compound  symmetry  case  functional  result
SrBeAsH  P3m1  -  PBEsol on HSE06 bands + spin-orbit coupling  directionally averaged electron mobility at 300 K 63.69 cm2/V·s; μn (⊥ c, T = 300 K) 77.07 cm2/V·s; μe along c at 300 K 36.94 cm2/V·s; direction-averaged hole drift mobility at 300 K 97.27 cm2/V·s; basal-plane hole mobility at 300 K 112.9 cm2/V·s; μh (∥ c, 300 K) 66.01 cm2/V·s
ordered Mg0.6Zn0.4Se0.4Te0.6  R3m  -  GGA-PBEsol  effective mass of electrons 0.15 m_0
ordered Mg0.5Zn0.25Cd0.25Te  Pm  -  B1WC  calculated electronic band gap 2.37 eV
LaAgSb  P-6m2  -  HSE  bulk modulus B 69 GPa
In4N2PAs  P3m1  -  GGA-PBEsol  wavenumber of the lowest-lying optical phonon at the Brillouin zone centre (negative if imaginary) 31.99 cm-1
NaIn2I3  Immm  -3% biaxial strain in the (010) plane  r²SCAN  calculated lowest direct band-gap energy E_dir 2.066 eV
dicalcium silicide  Fm-3m  +4.5% strain along [001], no Poisson relaxation  LDA  energy relative to the unstrained structure 15.23 meV atom⁻¹; stress along the uniaxial loading direction (positive for tension) 3.763 GPa
SrCaZrPbO6  R3  -  MS-PBEl  E_f -2.46 eV atom⁻¹
Hf3RuN4  Cmmm  -  r²SCAN  average DOS within approximately ±0.2 eV of the Fermi level 0.398 states/eV per atom
Mg2Si  Fm-3m  +1.2% uniaxial strain along [001]  r2SCAN+rVV10  energy relative to the unstrained structure 1.136 meV atom⁻¹; stress along the uniaxial loading direction (positive for tension) 1.445 GPa
MnCo2Sn3  Cmmm  -1% (100) biaxial strain  PBEsol+DMFT  largest long-lived d-shell local moment in the paramagnetic state 3.010 Bohr magnetons; max. d-shell μ_inst 3.250 Bohr magnetons
BaPt2Au4  I4/mmm  -  HSE  average DOS within approximately ±0.2 eV of the Fermi level 0.316 states/eV per atom; shear modulus (VRH average) 31.83 GPa; Young's modulus (Voigt–Reuss–Hill average) 87.70 GPa; C11 150.9 GPa; C12 126.0 GPa; C13 80.57 GPa